Simulation summary

Calculations on SnPbSSe in Pmm2 (+3% shear strain between [010] and [100]) with SevenNet-l3i5 (machine-learned potential) (remark: without LO-TO splitting) yield a highest phonon wavenumber at q = 0 (without LO–TO splitting) of 163 cm^-1. Calculations on TiHfPb₂O₆ in P4/mmm with GGA-PBE yield a computed lowest direct bandgap of 2.292 eV.